* tetragonal diplatinum silicide, -2% [001] uniaxial strain: DFT-PBEsol resistivity–mean free path product in the basal plane 16.54 10⁻¹⁶ Ω m², ρ<sub>0</sub> × λ (∥ c) 6.354 10⁻¹⁶ Ω m², energy difference ΔE with respect to the unstrained lattice 3.687 meV atom⁻¹, axial stress under uniaxial loading (tensile positive) -3.520 GPa
* CaScSe2 [R-3m], on the lattice of CaYSe2: DFT-PBEsol resistivity–mean free path product in the basal plane 15.24 10⁻¹⁶ Ω m², ρ<sub>0</sub> × λ (∥ c) 26.55 10⁻¹⁶ Ω m²
* body-centered cubic elemental sodium, (111) plane strained biaxially by -1.5%: DFT-r2SCAN resistivity–mean free path product in the basal plane 14.13 10⁻¹⁶ Ω m², ρ<sub>0</sub> × λ (∥ c) 14.16 10⁻¹⁶ Ω m², mean in-plane normal stress in the tension-positive convention -0.215 GPa
* BaCd2Sb [P4mm], on the lattice of BaIn2Sb: DFT-r2SCAN resistivity–mean free path product in the basal plane 26.14 10⁻¹⁶ Ω m², ρ<sub>0</sub> × λ (∥ c) 33.30 10⁻¹⁶ Ω m²